With DFT (LDA), we obtain for CdBeSeTe (Pmm2, no. 25) a formation energy per atom of -0.43 eV/atom.
With MACE-MPA-0 (machine-learned potential), we obtain for a sheet of WMoS3Se a formation energy per atom of -0.79 eV/atom.
With DFT (LDA), we obtain for Pb2RuNbO6 (P4/mcc) (remark: doubtful: it includes the strain energy of another functional's geometry) a formation energy per atom of -1.87 eV/atom.
Calculations on CaLaTi2O6 (Fm-3m) with DFT-r2SCAN yield a formation energy per atom of -3.47 eV/atom.
With PW91, we obtain for lanthanum yttrium oxide (P3m1, no. 156) a formation energy per atom of -3.56 eV/atom.
With DFT-r2SCAN, we obtain for In5P2AsN2 (Cm) a formation energy per atom of -0.15 eV/atom.
With rVV10, we obtain for SnGeS4 (P-3m1) a formation energy per atom of -0.37 eV/atom.
With DFT (LDA), we obtain for ordered In0.5Ga0.5Se (P-6m2, no. 187) a formation energy per atom of -0.49 eV/atom.